When BaMnAgAs<sub>2</sub> in No. 119 is calculated with DFT-r2SCAN, the real part of the dielectric constant at a wavelength of 633 nm is 7.4 and the ε″(633 nm) is 5.4.

We ran DFT-r2SCAN on TaNiP in Pnma and found that its real part of the dielectric constant at a wavelength of 633 nm is 5.2 and its ε″(633 nm) is 19.